Computed values

Q: What does DFT (r2SCAN) give for Pb8Au3AgCa4 (I-42m, tetragonal)?
A: The volume per atom is 26.5 Å³/atom.

Task: estimate the DFT (r2SCAN) result for GaAlBSb3 (Cm).
Answer: volume per atom 25.2 Å³/atom